N2H20B12 (Fm-3, #202) was studied in r2SCAN+rVV10, where its N–H nearest-neighbor distance equals 1.02 Å and its H–B nearest-neighbor distance equals 1.20 Å.
Li10N3I (P-6m2, #187) was studied in r2SCAN meta-GGA, where its calculated E_gap equals 1.91 eV.